Al₂Ge₂O₇ [C2/c, #15] / DFT (r2SCAN) / κ_lat along the a axis at room temperature from the phonon Boltzmann equation in r2SCAN 12.19 W/(m K) / κ_lat,b (300 K, BTE, r2SCAN) 12.12 W/(m K) / lattice contribution to the c-axis thermal conductivity at room temperature from Boltzmann transport theory at the r2SCAN level 12.09 W/(m K) / phonon mean free path at which the normalized cumulative κ_L reaches 0.5 (BTE with r2SCAN, T = 300 K) 117.1 nm / direction-averaged phonon thermal conductivity of the isotopically pure crystal at room temperature from the Boltzmann transport equation with r2SCAN 12.33 W/(m K) / Γ_4ph/Γ_total of heat-carrying phonons at room temperature (r2SCAN, BTE) 9.5 %
lithium copper aluminum telluride (LiCuAl₂Te₄) [I4̄, #82] / strained cells' levels (r²SCAN, without spin-orbit coupling) / deformation potential constant for holes 0.8 eV